We ran ωB97M-V//ωB97X-D3(BJ) on the product complex of the gas-phase ligand exchange Ir(hfac)(CO)2 + SiH3N(CH3)2 → Ir(N(CH3)2)(CO)2 + SiH3OC(CF3)(CHC(CF3)(O)) (singlet; hfac: hexafluoroacetylacetonate) (remark: not checked against measurements) and found that its ΔH_298 with respect to the isolated reactants is -32.0 kJ mol⁻¹.

We ran rev-vdW-DF2 on an ordered monolayer of the carboxylic acid C8H8O2 (R-COOH → RCOO* + H*, R = benzyl, H* on a surface anion) on bare (0001) surface of α-Al2O3 (5.11 molecules per nm², 2 per cell) (remark: this kind of calculation missed its lab check; such tilts were far too large; includes a rearrangement of the surface) and found that its average inclination of the tails to the substrate normal is 22.5 degrees.

We ran ωB97X-D3(BJ) on the reaction of Al(CH3O)Cl2 with CH3OH to form Al(CH3O)2Cl and HCl in the gas phase and found that its r(Al–O) for the bond formed in the first product is 1.67 angstrom, its Mayer bond order of the new Al-O bond in the first product is 1.22, its Hirshfeld atomic charge of aluminum in product 1 is 0.67 e, its newly formed H–Cl bond distance in product 2 is 1.28 angstrom and its second-product Mayer bond order for the newly created H–Cl bond is 0.99.

We ran hybrid DFT (HSE06) on an O vacancy in the near-interface region of SiO2 on polar-face Al0.25Ga0.75N (2.7 Å into the amorphous SiO2 from interface 2, the N face, (000-1), of Al0.25Ga0.75N against SiO2, at a site bonded to 2 Si, Fermi level at the VBM of Al0.25Ga0.75N, against O2 molecules) (remark: one site in one model; not checked against measurements) and found that its formation energy of the 0 charge state is 5.71 eV.

When the reaction Rh(Me-amd)(CO)2(g) + AlH3(N(CH3)3)(g) → Rh(s) + AlH2(Me-amd)(g) + N(CH3)3(g) + 2 CO(g) + 1/2 H2(g) (Me-amd: N,N'-dimethylacetamidinate) is calculated with RPBE//rev-vdW-DF2 (remark: this method missed its lab check, putting depositions too far uphill), the ΔE_rxn (electronic) is 0.40 eV, the reaction free energy ΔG(T = 200 °C, pi = 1 bar for each gas) is -1.41 eV, the reaction free energy ΔG(T = 300 °C, pi = 1 bar for each gas) is -1.75 eV and the reaction free energy ΔG(T = 400 °C, pi = 1 bar for each gas) is -2.09 eV.

When near-interfacial O_i defect in an a-HfO2/a-InGa3Zn2O8 stack (0.2 Å into the amorphous InGa3Zn2O8 from interface 1, bonded to 1 Hf + 1 O + 1 Zn at charge 0, bonded to 1 Hf + 1 In + 1 Zn at charge -2, Fermi level at the VBM of amorphous InGa3Zn2O8, against O2 molecules) is calculated with DFT (r2SCAN) (remark: one site in one model; not converged with the cell's size; not checked against measurements), the formation energy of the 0 charge state is 0.85 eV.

We ran r²SCAN+rVV10 on the removal of one surface atom as H2O(g) on fluorinated bixbyite Y2O3(111), with 3.1 bridging F per nm², after adsorbing 2.1 HF per nm² (1.94 nm² cell) (remark: not checked against measurements; an upper bound) and found that its lowest removal energy found among the sites, with any ligands supplied by the surface is 1.79 eV.

We ran hybrid DFT (HSE06) on a Si vacancy defect near the (001) Si/Al2O3 interface (3.0 Å into the Si from interface 2, the lower (001) face of Si against Al2O3, at a site bonded to 4 Si) (remark: one site in one model; includes a wider rearrangement of the stack; this method missed its lab check) and found that its Fermi energy relative to the Si VBM at which charge states -1 and -2 are equally stable is 0.81 eV, its depth of the (-1/-2) transition level below the Si conduction band edge is 0.32 eV, its defect level (-1/-2) above EV of a-Al2O3 is 4.22 eV and its (-1/-2) charge transition level below the CBM of amorphous Al2O3 is 1.21 eV.

We ran r²SCAN molecular dynamics on the recoil ejection of Cl from the surface of initially bare cubic TaN(100), then modified (added Cl: 5.2 per nm²) (kick along the outward normal to the Cl atom, which has 1 Cl-Ta bond to the surface and is outermost, 0.77 nm² cell at 0 K, one trajectory after a recoil of 4.47 eV) and found that its instantaneous Ek of Cl in the surface-normal direction at 10.61 fs is 3.62 eV, its instantaneous Ek of Cl in the surface-normal direction at 23.85 fs is 2.38 eV, its instantaneous Ek of Cl in the surface-normal direction at 40.07 fs is 1.51 eV, its instantaneous Ek of Cl in the surface-normal direction at 59.72 fs is 1.02 eV and its instantaneous Ek of Cl in the surface-normal direction at 82.17 fs is 0.79 eV.

We ran rev-vdW-DF2 on the band of the symmetric C-H stretch of CH2 bonded to two C (mixed with the symmetric C-H stretch of CH3 bonded to C; one mode per cell) at the reacting site after the step O-H* + O-Si(nPr)Cl2* → (O)2Si(nPr)Cl* + HCl (earlier: Si(nPr)Cl3 binds at O-H and loses Cl as HCl) on a-SiO2 (4.1 OH/nm²) (1.5 nm² cell) (remark: such values missed their lab check in r2SCAN+rVV10; one small patch, and a learned potential made the glass; the product may have lower forms) and found that its harmonic vibrational wavenumber ν̃ is 2944 cm^-1.

When a Si atom (bonded to 3 N at 1.82 to 1.93 Å; 5.5 Å from the defect's centre; 2.1 Å into the amorphous Si3N4 from the interface) at a Si dangling bond (backed by three N) with Al in place of the Si (charge -3; spin moment 1 μB; 2.1 Å into the amorphous Si3N4 from the interface) in a stack of SiO2 with an underlying Si3N4 layer is calculated with HSE06 ΔSCF (remark: atoms' shifts narrowly missed their lab check; one small model of the interface; the mean of any spin-split line; the frozen core made Si's shifts 12% too large in test molecules), the Si 2p BE shift (reference: mean peak position inside the amorphous Si3N4, defect absent) is -3.07 eV.

We ran RPBE ΔSCF on r²SCAN+rVV10 geometries on an O atom (in OH; bonded to H, and to 3 Co of the surface) of the adsorbed product of the step H2O → OH* + H* (H2O dissociates at a bond to H) on clean (0001) surface of cobalt (coverage 1.19 per nm²) (remark: the product may have lower forms) and found that its binding energy of the O 1s photoemission line (zero at the Fermi level, calibrated using one measured line) is 531.57 eV.

We ran HSE06 on r²SCAN geometries on a Ga atom (bonded to 4 O; 2.94 Å from the defect) at an O vacancy holding two H (charge 0; as two H on metals; the missing O was bonded to 1 In, 1 Ga and 2 Zn; nearest metals Zn at 1.9 Å, Zn at 2.0 Å, In at 2.2 Å, Ga at 2.3 Å and Ga at 3.6 Å) in non-crystalline In–Ga–Zn oxide with [In]:[Ga]:[Zn] = 1:4:1 (remark: such values missed their lab check; a learned potential made the glass; includes a lasting rearrangement of the glass; the sign means little, as η is near 1) and found that its NQCC C_Q for Ga-71 is -19.8 MHz.

When cyclo[C(O)CCH2CHCCCH2CH2]* → cyclo[C(O)CCHCHCCCH2CH2]* + H* on Ir(100) is calculated with harmonic transition-state theory on r²SCAN+rVV10//rev-vdW-DF2 (remark: the same calculation in rev-vdW-DF2 missed its lab check on barriers), the log10(kf/s⁻¹) at 200 °C is 7.9, the log10(kf/s⁻¹) at 300 °C is 8.9, the log10(kf/s⁻¹) at 400 °C is 9.6 and the log10 of the reverse rate coefficient in s⁻¹ per surface site at 300 °C, for unit coverages of the reacting species is 5.6.

When an ordered monolayer of the phosphonic acid C18H39O3P (R-PO(OH)2 → RPO3* + H2, R = octadecyl) on (111) face of bare aluminum (4.84 molecules per nm², 1 per cell) is calculated with BEEF-vdW on rev-vdW-DF2 geometries (remark: this kind of calculation missed its lab check; such changes were mostly too negative; a thicker slab binds a little more weakly; the molecules pull a cation off the surface, and may etch it), the work function change upon coating is -1.74 eV.

When the second intermediate in the aqueous cleavage of the Si-Si bond of SiH3-SiH3 (a cluster model of silicon) by F⁻ (6 further explicit waters, etchant at 1 mol/L, associative path; at this point: with the bond broken and a new group on the center) is calculated with ωB97M-V/SMD//B3LYP-D4, the Wiberg bond order (WBO) of the silicon–silicon bond to the leaving group is 0.06, the intrinsic atomic orbital (IAO) charge on the Si center is 1.03 e, the IAO charge on the leaving Si is -0.24 e and the WBI(Si–F, new bond) is 0.56.